First-principles data

Task: estimate the r²SCAN result for BaMg3Ag (P21/m).
Answer: mean Bader atomic volume of barium 30.3 Å^3, mean Bader atomic volume of magnesium 21.8 Å^3 and mean Bader atomic volume of silver 42.8 Å^3

Q: What does r²SCAN give for Rh3MgB (Imm2, No. 44)?
A: The mean Bader atomic volume of magnesium is 5.8 Å^3, the mean Bader atomic volume of rhodium is 17.8 Å^3 and the mean Bader atomic volume of boron is 6.8 Å^3.

Q: What does r²SCAN give for FeY2Si4 (Amm2, No. 38)?
A: The mean Bader atomic volume of yttrium is 15.0 Å^3, the mean Bader atomic volume of iron is 14.5 Å^3 and the mean Bader atomic volume of silicon is 20.6 Å^3.

Task: estimate the r2SCAN+U result for AmCuRa2O6 (I4/mmm, No. 139).
Answer: mean Bader atomic volume of radium 25.2 Å^3, mean Bader atomic volume of copper 9.7 Å^3, mean Bader atomic volume of americium 13.3 Å^3 and mean Bader atomic volume of oxygen 13.2 Å^3